With r2SCAN on r2SCAN+rVV10 geometries, we obtain for an O atom (in C8H18HfO2; bonded to C and Hf, and to Hf of the surface) of the adsorbed product of the step O-H* + O-Hf(OtBu)3* → (O)2Hf(OtBu)2* + tBuOH (earlier: Hf(OtBu)4 binds at O-H and loses OtBu as tBuOH) on HfO2(-111) (monoclinic, hydroxylated, 2.3 terminal OH nm⁻² + 2.3 bridging OH nm⁻²) (areal coverage of 0.76 per square nanometer) (remark: the product may have lower forms) an initial-state Bader charge of O (no core hole) of -1.24 e, a Q_Bader of O (final state, incl. core-hole charge) of -0.74 e and a ΔN_Bader of the adsorbate (core-hole state minus ground state, overestimates charge transfer) of 0.24.